## otherwise bare InSb(110), reaction H2(g) + Cl* → H* + HCl(g) (exchange with a surface group; the molecule's H atom bonds to the surface group's Cl atom, and the rest of the molecule stays on the surface) at a surface In atom, neighbouring Sb site occupied by H, cell area 1.80 nm²
r2SCAN+rVV10 results
Bader charge of the reacting Cl atom at the transition state: -0.34 e

## low-cristobalite SiO<sub>2</sub>(101) with 4.9 single silanol groups per square nanometre, reaction O-SbCl2* + Sb(SiMe3)3 → O-SbCl(Sb(SiMe3)2)* + SiMe3Cl (ligand swap with a co-reactant; following O-H* + SbCl3 → O-SbCl2* + HCl; the grafted Sb is bonded to one O of the surface), 1.63 nm² surface cell
r2SCAN+rVV10 results
Bader charge of the reacting Cl atom at the transition state: -0.72 e
Bader charge of the reacting Si atom at the transition state: 2.67 e